First-principles data

Compound & System & Functional & Remark & Shorter of the two C-O distances involved in the reaction at the transition state [angstrom] & Longer active C-O distance in the transition state [angstrom] \\
\hline
non-crystalline Si$_{3}$N$_{4}$ with 4.3 surface NH$_{2}$ and 4.3 surface NH per square nanometer & reaction [C11H19O2]* + RuO4 → [C11H19O2]O2RuO2* at a full inhibitor layer of 2,2,6,6-tetramethyl-3,5-heptanedione (enol) (bound by Hthd + NH2* → C11H19O2* + NH3; 1.7 per nm²), lateral cell area: 1.16 nm² & r2SCAN+rVV10 & one patch of a glass that a learned potential made; the slab has a lower form & 2.00 & 2.10 \\